Computed values

GaAl2BN4 (#121) | mBJ | directionally averaged hole effective mass (harmonic mean) 0.684 m_e
YLuTa2O8 (#5) | DFT (LDA) | directionally averaged hole effective mass (harmonic mean) 1.782 m_e
Cd3Zn3S4Te2 (#156) | DFT-PBEsol | directionally averaged hole effective mass (harmonic mean) 0.223 m_e | G_VRH 21.14 GPa | aggregate Young's modulus Y (VRH) 56.60 GPa | c11 88.52 GPa | c12 46.42 GPa
K2Na2SiO4 (C2/m) | TASK (remark: doubtful) | directionally averaged hole effective mass (harmonic mean) 2.680 m_e
LaLuO3 (#31) | DFT-PBEsol | directionally averaged hole effective mass (harmonic mean) 3.260 m_e | G_VRH 46.14 GPa | aggregate Young's modulus Y (VRH) 124.3 GPa | highest Γ-point phonon frequency of the simulation cell 586.4 cm-1 | E_mix (ref. La2O3 and Lu2O3, both Pnma) 56.22 meV/atom | Hill-averaged Poisson ratio 0.347
K2Li2TiS4 (C222) | DFT-PBEsol | directionally averaged hole effective mass (harmonic mean) 1.030 m_e
ScCuSnS3 (P21/m) | DFT-PBEsol | directionally averaged hole effective mass (harmonic mean) 0.520 m_e | G_VRH 22.98 GPa | aggregate Young's modulus Y (VRH) 59.80 GPa | Hill-averaged Poisson ratio 0.301 | polycrystalline longitudinal elastic wave velocity v_l 4.120 km s⁻¹
NaAg2Cl3 (#71) | DFT (LDA) (remark: doubtful) | directionally averaged hole effective mass (harmonic mean) 1.056 m_e
Ag2GaBO4 (#82) | DFT-r2SCAN (remark: doubtful) | directionally averaged hole effective mass (harmonic mean) 3.079 m_e
Ag3HfF7 (Cm) | r2SCAN+D3(BJ)+SOC (remark: doubtful) | directionally averaged hole effective mass (harmonic mean) 6.791 m_e
Ba2Sr2Ca4Si3Ge (I4mm) | DFT-r2SCAN | directionally averaged hole effective mass (harmonic mean) 0.369 m_e
Sc2SrSnO6 (#146) | DFT-r2SCAN (remark: doubtful) | directionally averaged hole effective mass (harmonic mean) 2.449 m_e
CsCuClBr (Cmcm) | r2SCAN+D4 | directionally averaged hole effective mass (harmonic mean) 3.117 m_e
RaCd2P2 (P-3m1) | MGGAC | directionally averaged hole effective mass (harmonic mean) 0.260 m_e
Ga5AlP4Sb2 (#25) | DFT-r2SCAN | directionally averaged hole effective mass (harmonic mean) 0.245 m_e
Cs2Na2PoTe (Imma) | SCAN+rVV10 | directionally averaged hole effective mass (harmonic mean) 0.888 m_e
LiAg3TiSe3S (R3m) | DFT-PBEsol | directionally averaged hole effective mass (harmonic mean) 0.557 m_e | G_VRH 13.54 GPa | aggregate Young's modulus Y (VRH) 36.09 GPa | highest Γ-point phonon frequency of the simulation cell 355.1 cm-1 | Hill-averaged Poisson ratio 0.333 | polycrystalline longitudinal elastic wave velocity v_l 3.276 km s⁻¹
ordered Mg0.5Cd0.25Zn0.25S (#121) | PBEsol+D3(BJ)+U | directionally averaged hole effective mass (harmonic mean) 0.495 m_e
NaSbO2 (#15) | DFT-r2SCAN | directionally averaged hole effective mass (harmonic mean) 0.969 m_e | highest Γ-point phonon frequency of the simulation cell 605.5 cm-1
ScAl3Si2O10 (Pnn2) | DFT-r2SCAN | directionally averaged hole effective mass (harmonic mean) 3.374 m_e
Be2Zn3Se4Te (#160) | r2SCAN+rVV10 | directionally averaged hole effective mass (harmonic mean) 0.364 m_e
K2ScCl5 (#123) | DFT-r2SCAN (remark: doubtful) | directionally averaged hole effective mass (harmonic mean) 1.501 m_e
ordered Mg2Si0.5Ge0.5O4 (#216) | r2SCAN+D3(BJ) | directionally averaged hole effective mass (harmonic mean) 2.157 m_e
CaLa2SnO6 (#146) | PBEsol+D3(BJ) | directionally averaged hole effective mass (harmonic mean) 1.422 m_e